Calculated properties

Q: What does LDA give for monoclinic Sn2PdCu3Ag2 in Pm?
A: The electronic DOS in a window of about ±0.2 eV centered on the Fermi energy is 0.286 states/eV per atom.

Task: estimate the PBE+SOC result for rhombohedral RuNb in R-3m.
Answer: electronic DOS in a window of about ±0.2 eV centered on the Fermi energy 1.320 states/eV per atom, avg. Fermi velocity vF 3.999 10⁵ m/s and E − E(CsCl-type) 216.6 meV atom⁻¹

Q: What does GGA-PBEsol give for LuS in P63/mmc?
A: The electronic DOS in a window of about ±0.2 eV centered on the Fermi energy is 0.577 states/eV per atom and the avg. Fermi velocity vF is 4.661 10⁵ m/s.

Task: estimate the r²SCAN result for orthorhombic PdPtSi2 in Pmc2_1.
Answer: electronic DOS in a window of about ±0.2 eV centered on the Fermi energy 0.232 states/eV per atom

Task: estimate the vdW-DF result for hexagonal ReMoS4 in P-6m2.
Answer: electronic DOS in a window of about ±0.2 eV centered on the Fermi energy 0.547 states/eV per atom, spin polarization P close to the Fermi level 15.92 % and largest single-site spin moment (m_max) 0.390 μB

Q: What does GGA-PBEsol give for rhombohedral AuPd in R-3m ((0001) in-plane biaxial strain of +2.4%, no out-of-plane cell relaxation)?
A: The electronic DOS in a window of about ±0.2 eV centered on the Fermi energy is 0.677 states/eV per atom, the avg. Fermi velocity vF is 4.862 10⁵ m/s, the energy relative to the unstrained structure is 21.38 meV atom⁻¹ and the mean in-plane stress (negative in compression) is 8.489 GPa.

Q: What does vdW-DF-cx give for C15 Al2Ca?
A: The electronic DOS in a window of about ±0.2 eV centered on the Fermi energy is 0.472 states/eV per atom.

Q: What does LDA give for hexagonal SnNi2 in P6_3/mmc?
A: The electronic DOS in a window of about ±0.2 eV centered on the Fermi energy is 0.610 states/eV per atom.

Q: What does GGA-PBEsol give for hexagonal Rh2Th in P6_3/mmc?
A: The electronic DOS in a window of about ±0.2 eV centered on the Fermi energy is 0.262 states/eV per atom.

Q: What does r2SCAN+D3(BJ) give for tetragonal SiIn in I-4m2?
A: The electronic DOS in a window of about ±0.2 eV centered on the Fermi energy is 0.435 states/eV per atom and the avg. Fermi velocity vF is 10.69 10⁵ m/s.

Q: What does LAK give for orthorhombic ordered Si1.5Ge0.5C in Imm2?
A: The electronic DOS in a window of about ±0.2 eV centered on the Fermi energy is 0.118 states/eV per atom.

Task: estimate the r2SCAN+rVV10 result for Cd3SeTe2 in P-3m1 (at 3 GPa) (remark: doubtful).
Answer: electronic DOS in a window of about ±0.2 eV centered on the Fermi energy 0.236 states/eV per atom